At the HISS level, a Ga substitutional on P (Ga_P) in InP (indium phosphide) (total magnetic moment 3 μB for q = +1 and 2 μB for q = 0) (remark: the same atoms are lower as another defect; the spin is unsure) shows a total mass-weighted distortion ΔQ (+1/0) of 3.21 amu^½ Å and a maximum atomic displacement between charge states +1 and 0 of 0.12 Å.